First-principles data

epsilon-Fe (11-20), slab thickness = 6.1 Å by PBEsol (remark: doubtful) -> mean distance to the nearest neighbour 2.318 Å, distance between the film's outermost nuclei 4.655 Å, shortest distance between two atoms 2.312 Å